{"compound": "orthorhombic Ge3Si5", "space_group": "Amm2, no. 38", "method": "r²SCAN", "calculated band gap [eV]": 0.53}
{"compound": "monoclinic Li4Pt3Pd3B2", "space_group": "P2_1, no. 4", "method": "LDA", "density of states within about 0.4 eV of the Fermi level [states/eV per atom]": 0.313}